DFT results

Compound  Space group  Method  E_form [eV/atom]
Rh3NiAl6  Amm2  PBEsol  -0.8